Simulation summary

DFT (r2SCAN) predicts that NH4Cd2F5 (Pnma) has a shear modulus of 23 GPa and a Young's modulus of 62 GPa.
DFT (r2SCAN) gives HfSnB (P-3m1) a mean surface energy of the equilibrium shape of 0.90 J/m², a share of the equilibrium shape on its main form of face of 60 %, a flatness of the equilibrium shape of 2.78, an elongation of the equilibrium shape of 1, a sphericity of the equilibrium shape of 0.75 and a formation energy of a 5 nm particle of -0.414 eV per atom.
DFT (r2SCAN) predicts that Mg4V2O9 (P-3c1) has a volume of 10 Å³/atom.
r²SCANh predicts that Sr23InW7ReN32 (Cm) has a calculated band gap of 2.4 eV.
hybrid DFT (HSE06) predicts that Mo2Sb2O11 (R32) has a calculated least direct gap of 4.68 eV.
DFT (r2SCAN) gives Ti3C2S2 (R-3m) a density of 4.02 g/cm³, an energy above competing phases of 178 meV/atom, a cohesive energy of 6.16 eV/atom and a states at Fermi level of 0.19 per eV per atom.
DFT (r2SCAN) gives Zr4N5(31-2) surface (C2/m) an adsorption energy of whole CH4 in r2SCAN of -0.15 eV.
DFT (r2SCAN) gives the (100) surface of Fe2Al3 (C2/m) a surface energy of 1.6 J/m2.
DD-r²SCANH with spin-orbit coupling gives Li4Ag5CuCd4In8Ga2S24 (P-4) a calculated band gap of 1.1 eV.
r²SCAN+rVV10 gives Cs2NaAl2AsSe3 (Pnma) a formation energy of -1.2 eV/atom.
the study of doping limits (r²SCAN+rVV10, against HSE06's band edges) gives BaSc2Se4 (Pnma) a p-type doping limit above the valence-band top of -0.57 eV and a n-type doping limit below the conduction-band bottom of -0.67 eV.
DFT (r2SCAN) predicts that Hf2Zr7InC8Sb (R3m) has a formation energy of -0.9 eV/atom.